DFT results

With HISS, we obtain for the (110) surface of MnNi2Zn [Fm-3m] (8.0 Å film) (remark: doubtful) a spin polarization near the Fermi level of -3.08 %.

Calculations on a (1 1 0)-oriented orthorhombic Rb₂Co₂NiS₄ surface [Fmmm, No. 69] (7.3 Å film) with PBEsol yield a calculated electronic band gap of 0.0 eV.

Calculations on the (010) surface of Sc5Se4S [Immm] (10.7 Å film) with r2SCAN yield a surface formation energy of 0.5 J/m^2.

With PBEsol, we obtain for the (010) surface of alpha-PbO2 [Pbcn] (5.9 Å film) an electron affinity of 6.9 eV.